Calculated properties

CdAl2SeS3 (Pnma, orthorhombic)
functional: r2SCAN+D3
optical dielectric constant entering the Fröhlich polaron model: 4.82
static dielectric constant ε_0 in the Fröhlich polaron model: 7.8
mean longitudinal optical phonon energy ħω_LO: 31 meV